Simulation summary

Si, pair made of antimony at a substitutional site and interstitial carbon, q = +1, point group Cs
functional: PBEsol at r2SCAN's lattice
average distance between the defect C and its 2 neighbouring Si atoms in a supercell of 64 lattice sites sampled at a single k-point: 1.763 Å

alpha-quartz SiO$_2$ in P3$_2$21, substitutional carbon on the oxygen site, q = -1, point group C1
functional: DFT-r2SCAN
mean separation of the defect's carbon atom from 2 neighbouring silicon atoms: 1.746 Å
total spin magnetic moment: 1 Bohr magnetons

zinc-blende SiGe, interstitial carbon, ordered alloy, q = -1, point group Cs
functional: DFT-r2SCAN
average distance between the defect C and its 2 neighbouring Si atoms in a supercell of 64 lattice sites sampled at a single k-point: 1.775 Å
total spin magnetic moment: 1 Bohr magnetons